Computed values

1. distorted-rutile niobium dioxide [I41/a], As in an interstitial position: DD-RSH-CAM (remark: this charge state isn't settled) d_NN(As–O) at q = +1 1.86 angstrom, d_NN(As–O) at q = -1 1.95 angstrom
2. silicon, substitutional Nb dopant, charge 0, spin 1/2, about D2d symmetry, nucleus: Nb with 4 Si at 2.51 to 2.52 Å, part of the defect and with the most spin: PBEsol on HSE06 geometries (remark: not checked against measurements) ⁹³Nb quadrupole coupling constant e²Qq/h -34.4 MHz
3. interstitial O at the metastable form of the coincidence interface of RuAl(110) with O-terminated α-quartz SiO2(0001), one solute atom per 1.26 nm², matched at 10:6 surface cells, rotated by 0°, SiO2 strained by 1.1% and -1%: r²SCAN (remark: this method missed its lab check; an idealized interface, with no sites tried inside the SiO2; the partner has distorted; the clean interface may be only metastable; may not be fully relaxed; the host has moments that may be an artifact; the interface was relaxed in a higher electronic state; the conductor would break within itself first; the fracture surfaces are metastable; the bare oxygen-rich face may have a lower form) ΔW_sep per solute atom (Rice-Wang), solute on the RuAl fracture surface, negative for embrittlement -0.93 eV, segregation-induced change in W_sep per unit area (solute staying on the RuAl fracture surface) -0.12 J/m²
4. the gas-phase ion-pair formation e⁻ + SiEtCl2 → SiEtCl⁺ + Cl⁻ + e⁻: r2SCAN-D4//ωB97X-D3(BJ) (remark: not checked against measurements) thermodynamic threshold (T = 0 K) 8.22 eV
5. gaseous Ge(CH2Ph)Cl3: PBE0-D3(BJ) electric dipole moment 2.91 D, orbital energy of the HOMO -7.33 eV, calculated E_LUMO − E_HOMO 5.77 eV, E_ZPE 324.4 kJ/mol, entropy at 298 K and standard pressure 464 J/(mol K), ω of the strongest IR band (harmonic) 432 cm⁻¹
6. the reaction MoHCp(CO)3(g) + 1/4 CH3CH2OH(g) → Mo(s) + 13/8 CH2CHCCH(g) + 1/4 CH3CHO(g) + 3/2 CO2(g): r2SCAN+rVV10//rev-vdW-DF2 (remark: this method missed its lab check, putting depositions too far uphill) reaction energy (electronic) 3.24 eV, reaction free energy ΔG(T = 200 °C, p_i = 1 bar for each gas) 1.52 eV, reaction free energy ΔG(T = 300 °C, p_i = 1 bar for each gas) 1.18 eV, reaction free energy ΔG(T = 400 °C, p_i = 1 bar for each gas) 0.83 eV
7. isolated tungsten adatom on an unsupported 2H-WS2 monolayer: rev-vdW-DF2 (remark: the same atoms are lower as another defect; not checked against measurements) binding energy of the free neutral atom to the sheet (positive if bound) 2.44 eV
8. bulk ZrF4 [C2/c], etch reaction ZrF4(s) + Hacac(g) → ZrF3(acac)(g) + HF(g): ωB97M-V//r2SCAN+rVV10 (remark: only r2SCAN+rVV10 has a lab check's verdict) overall ΔE per removed atom 2.32 eV
9. Si0.5Ge0.5(100) with Si–OH and Ge–H on every dimer, alternating sides along the dimer row, adsorbed product of the step O-H* + SiMe3(NMe2) → O-SiMe3* + HNMe2, surface coverage 0.82 nm⁻²: r2SCAN on r2SCAN+rVV10 geometries (remark: one random arrangement of the alloy; the product may have lower forms) vacuum level with the adsorbate relative to that of the adsorbate-free surface -0.08 eV
10. amorphous In-Ga-Zn oxide (In:Ga:Zn = 2:2:1), O atom (bonded to 2 In and 2 Ga at 1.87 to 2.30 Å), defect-free, quenched sample 5: LAK on r2SCAN geometries (remark: such values missed their lab check; a learned potential made the glass) oxygen-17 quadrupolar coupling C_Q -1.70 MHz
11. low-density a-SiO2, one Xe atom: PBE0-D3(BJ) on r2SCAN+rVV10 geometries (remark: not checked against measurements; the glass is a bond-switching model; in some cells the top is approximate, as no saddle converged) activation energy for permeation, from the gas phase to the top of the easiest path through the glass (median of 5 cells) 0.36 eV, median diffusion activation energy E_D (5 cells, maximum along the most favourable pathway through the glass, measured from the most stable site) 0.78 eV
12. (22-47) twin boundary of TaN in its WC-type structure: r²SCAN (remark: not checked against measurements) work of cohesion of the perfect crystal across the grain-boundary planes 7.08 J/m²
13. Ir adatom on a free-standing 1H-WSe2 monolayer with a V_Se2 column vacancy (top and bottom Se of the same column missing): rev-vdW-DF2 on r2SCAN+rVV10 geometries (remark: not checked against measurements; leaving the opening costs more) trans-sheet penetration energy barrier measured from the as-landed position 0.80 eV
14. rutile SnO2 [P42/mnm], B on Sn's site, charge -1, B relaxed off the site, like an interstitial beside a vacancy, no free-carrier scattering, 1e20 defects/cm³, averaged over directions: r2SCAN + T-matrix and Boltzmann transport (remark: this method missed its lab check on dopants that give free carriers; the defect's scattering is probably a little low) κ_lat at room temperature with boundary scattering (L = 20 nm) 8.72 W m-1 K-1, κ_lat at room temperature with boundary scattering (L = 100 nm) 14.0 W m-1 K-1, κ_lat at room temperature with boundary scattering (L = 1000 nm) 20.7 W m-1 K-1
15. SiH3(NMe2) adsorbed on bare RuAl(110), adsorbed without dissociation, 1.00/nm²: r2SCAN+rVV10 (remark: this method missed its lab check; at best metastable, as a reacted form is lower in r2SCAN+rVV10) adsorption energy (negative if bound) -1.15 eV
16. gas-phase ion-pair formation e⁻ + GeMeI3 → GeI3⁻ + CH3⁺ + e⁻: r2SCAN-D4//ωB97X-D3(BJ) (remark: not checked against measurements) thermodynamic threshold (T = 0 K) 9.17 eV
17. 4H-polytype SiC, (000-1) surface with bilayer steps, remaining dangling bonds terminated by H, reaction BH3(g) → BH2* + H* (dissociative adsorption; BH2 goes to the C atom and H to the Si atom) at an atom of a step's edge and a top atom bonded to it (bare Si and bare C), 2.62 nm² simulation cell: rev-vdW-DF2//r2SCAN+rVV10 (remark: not checked against measurements) adsorption energy of the reactant before it reacts (negative values mean binding) -2.05 eV, reaction energy from separated reactants to product -3.23 eV
18. Mo(NH3)Cl4_ads → MoCl4_ads + NH3_ads on Mo2N(001) (β phase, Mo/N surface termination): harmonic transition-state theory on optB88-vdW//rev-vdW-DF2 (remark: the same calculation in rev-vdW-DF2 missed its lab check on barriers; only an estimate, as no saddle converged) log₁₀ of the forward rate constant k_f (s⁻¹) at 200 °C 3.1, log₁₀ of the forward rate constant k_f (s⁻¹) at 300 °C 5.2, log₁₀ of the forward rate constant k_f (s⁻¹) at 400 °C 6.7
19. gaseous BF2(NH2), name: aminodifluoroborane: B2GP-PLYP-D3(BJ)//ωB97X-D3(BJ) vertical ionization potential 11.48 eV
20. hcp-Ru STGB (11-21)[1-100] with P solute, substituted for Ru where the boundary is most open, one solute atom per 0.84 nm² of grain boundary: r²SCAN (remark: this method missed its lab check) energy of the segregated solute minus that of the solute on a substitutional site in bulk Ru -1.16 eV
21. clean Cu(111), band of the bend of NH bonded to C and two Cu (the highest in wavenumber of 4 such; one mode per cell) at the reacting site after the step aniline → NHPh* + H* (aniline dissociates at a bond to H), slab model with a cell area of 0.9 nm²: r2SCAN+rVV10 (remark: such values missed their lab check in r2SCAN+rVV10; the product may have lower forms) harmonic wavenumber 1207 cm⁻¹, ω_harm (D in place of H) 942 cm⁻¹
22. gaseous Ru(CO)3(py)⁺, doublet, cation of: tricarbonyl(pyridine)ruthenium: ωB97X-D3(BJ) largest angle subtended at Ru by C and N 180 °
23. amorphous oxide with a metal composition of In:Ga:Zn = 2:1:1, In atom (bonded to 5 O; 3.97 Å from the defect) at an O vacancy holding one H (charge -1; as H on metal; the missing O was bonded to 1 In, 1 Ga and 2 Zn; nearest metals In at 1.8 Å, Zn at 2.0 Å, Zn at 2.3 Å, Ga at 2.7 Å and Ga at 3.5 Å): r²SCAN (remark: not checked against measurements; a learned potential made the glass; it may ionize in a larger cell; metals trap two of the electrons, and in HSE06 such forms are almost never as stable as charge +1; without the cell's charged background, about 0.2 eV higher per unit of positive charge; with the core hole its sign may differ) initial-state In 1s binding energy relative to the average for indium in the defect-free film 0.04 eV, defect-induced initial-state shift in the In 1s binding energy of the same atom -0.06 eV
24. amorphous In-Zn oxide (In:Zn = 5:1), O atom (bonded to 3 In and 1 Zn; 2.71 Å from the defect) at an O vacancy holding two H (charge 0; as two H on metals; the missing O was bonded to 3 In; nearest metals In at 2.0 Å, In at 2.1 Å, In at 2.3 Å, In at 2.8 Å and In at 3.3 Å): HSE06 on r2SCAN geometries (remark: such values missed their lab check; a learned potential made the glass) oxygen-17 quadrupolar coupling C_Q -1.63 MHz
25. AlH3Br* → AlH3* + Br* step on the Al-terminated γ-TiAl(110) slab: rev-vdW-DF2 (remark: this method missed its lab check; a bond is so stretched that an adsorbate may be little more than its pieces) activation barrier relative to the adsorbed reactant 0.58 eV
26. S substituting for Cu at the coincidence interface of Al-terminated θ-CuAl2(001) with Ti(0001), A = 1.08 nm² per solute, coincidence lattice of 3:15 surface meshes, azimuthal rotation 15°, Ti strained by 0.1% and -3.6%: RPBE (remark: the same calculation in r2SCAN missed its lab check; an idealized interface, with no sites tried inside the Ti; the partner has distorted; the interface was relaxed in a higher electronic state; the conductor would break within itself first) ΔW_sep per solute atom (Rice-Wang), solute on the CuAl2 fracture surface, negative for embrittlement -0.13 eV
27. non-crystalline Al2O3 with 7.2 surface OH groups per square nanometer, reaction O-H* + Mo(PhEt)2 → O-Mo(PhEt)(PhEt·H)* (Mo(PhEt)2 = bis(ethylbenzene)molybdenum) at a full inhibitor layer of ethanol (bound by EtOH + OH* → C2H5O* + H2O; 5.4 per nm²), less one molecule per cell,, 10 Pa gas pressure, 1.11 nm² cell: transition-state theory on r2SCAN+rVV10 (remark: not checked against measurements; a spectator ligand has slipped on or left its metal; an unconfirmed saddle; crowded by its periodic images; one patch of a glass that a learned potential made; the product can fall back, so it assumes a further step that takes 1 s; the slab has a lower form; with estimated vibrations) lg(r_net / s⁻¹) per site, competing pathways excluded, T = 150 °C -33.2, lg(r_net / s⁻¹) per site, competing pathways excluded, T = 250 °C -30.0, lg(r_net / s⁻¹) per site, competing pathways excluded, T = 350 °C -27.8
28. gaseous thiophene: ωB97M-V without VV10//ωB97X-D3(BJ) (remark: not checked against measurements) mean electronic polarisability at zero frequency 9.48 Å³
29. amorphous InGaZnO4 of low density (4.75 g/cm³), O atom (bonded to 2 In, 1 Ga and 1 Zn; 3.27 Å from the defect) at an O vacancy (charge +2; the missing O was bonded to 1 In, 1 Ga and 1 Zn; nearest metals Zn at 1.7 Å, In at 2.3 Å, Ga at 2.3 Å, Ga at 3.3 Å and Zn at 3.5 Å): r²SCAN (remark: such values missed their lab check; a learned potential made the glass; the sign means little, as η is near 1) oxygen-17 quadrupolar coupling C_Q 2.54 MHz, asymmetry parameter η of the electric field gradient tensor 0.94
30. the gas-phase reaction PMe2(NH2) → PMe2 + NH2: ωB97M-V//PBE0-D3(BJ) (remark: not checked against measurements) bond dissociation enthalpy (BDE) at 298 K 345.7 kJ/mol, Gibbs free energy change of the reaction at 298 K and 1 bar 298 kJ/mol, Gibbs free energy change of the reaction at 500 K and 1 bar 266 kJ/mol, Gibbs free energy change of the reaction at 700 K and 1 bar 234 kJ/mol
31. Hf grown pseudomorphically on the clean TiC(100) surface, 1 ML coverage: r2SCAN+rVV10 Φ 4.30 eV, nearest-neighbour distance between first-layer atoms and substrate C atoms 2.17 angstrom, average Bader charge of the first-layer atoms 0.37 e, absolute Hirshfeld spin moment per atom of the top layer 1.12 μ_B, surface-layer d-band centre with respect to the Fermi level 1.83 eV
32. o-HfO2 (Pca21) with 6.25 cation % Al filled layer by layer into adjacent cation planes stacked along [001] and compensating vacancies at 1.56% of the O positions, no applied stress, Hf30Al2O63 supercell, polarization reversed uniformly by way of the tetragonal phase: GGA-PBEsol (remark: not checked against measurements; the tetragonal structure is distorted) ferroelectric switching barrier 67.6 meV per formula unit, ΔE(reversed − initial), same dopant site occupancy 40.9 meV per formula unit, P_s along c (ΔP/2) 47.4 μC cm⁻²